Crystal; Symmetry; Case; Functional; Remark; Result
(110) δ′-Ti2N surface; -; 5.8 Å thick layer; GGA-PBEsol; -; "mean distance to the nearest neighbour 1.969 Å; distance between the film's outermost nuclei 4.287 Å; shortest distance between two atoms 1.905 Å"
(100) orthorhombic Al1 As2 In2 Sb1 surface; Imm2; 8.7 Å thick layer; PET-OMAD-S+D3(BJ) (machine-learned potential); -; surface energy 0.76 J/m2
monoclinic Hf1 Se4 Zr1; C2/m; -; r2SCAN+D3(BJ); -; volume 25.3 Å³/atom
rhombohedral Al1 In1 O6 Sc2; R3; -; SevenNet-l3i5 (machine-learned potential); -; volume 11.3 Å³/atom
(11-20) rhombohedral Al1 As1 Ga1 Sb1 surface; R3m; 8.4 Å thick layer; HSE06@PBE; -; computed band gap 1.42 eV
tetragonal Cd5 S3 Te2; I-4m2; -; GGA-PBE; -; lowest optical phonon at the zone centre (negative if imaginary) 25.49 cm⁻¹
Cd5HgS6; Cm; (010) surface, 18.9 Å film; GGA-PBE; -; computed band gap 1.04 eV
monoclinic As1 Ga3 In3 P4 Sb1; Pm; -; PET-OMat-S (machine-learned potential); -; "shear modulus (Hill average) 32.62 GPa; Young's modulus (Hill average) 82.33 GPa; highest zone-centre vibration of the computed cell 317.6 cm⁻¹; energy of mixing from In3Ga3As5Sb and In3Ga3P5Sb in the Pm structure 2.970 meV/atom; Poisson's ratio (Hill average) 0.262; Vickers hardness (empirical estimate) 4.925 GPa"
monoclinic S1 Sb4 Se2 Te3; Cm; free-standing 2D crystal, 2 ML; PBE+D3(BJ); -; "mean distance to the nearest neighbour 2.893 Å; height between the outermost atoms 16.71 Å; mean spacing of the layers 9.672 Å"
rhombohedral C1 Si3; R3m; -; GGA-PBEsol; -; "lattice constant a 3.306 Å; lattice constant c 17.98 Å; density 2.817 g/cm³; mean distance to the nearest neighbour 2.012 Å; shortest distance between two atoms 1.905 Å"
hexagonal antiperovskite LiBa3N; -; neutral vacancy on the N sublattice, pure-element reservoirs, 30-atom supercell; r2SCAN+rVV10; doubtful: it includes the strain energy of another functional's geometry; formation energy 2.45 eV
trigonal C2 Mo3 N2 Ti1; P-3m1; -; GGA-PBE; -; density of states within about 0.4 eV of the Fermi level 0.338 states/eV per atom
Sc5AlN6; P31m; -; DFT-LDA; -; formation energy -2.11 eV/atom
InAl4P2As3; R3m; -; GGA-PBE; -; mean electron effective mass 0.34 m_e
monoclinic Mg1 O4 Sr1; P21/c; -; GGA-PBEsol; -; bulk modulus 105 GPa
HfZr3; P63/mmc; (0001) surface, 5.1 Å film; GGA-PBEsol; -; surface energy 1.70 J/m2